First-principles data

BeTe (beryllium telluride) in F-43m, #216, [111] axis strained uniaxially by +0.5%
functional: PBEsol
hole effective mass (harmonic mean over directions): 0.278 m_e
Voigt–Reuss–Hill shear modulus: 41.16 GPa
Young's modulus E in the Hill approximation: 100.6 GPa
E_strained − E_unstrained: 0.156 meV per atom
stress along the uniaxial loading direction (positive for tension): 0.600 GPa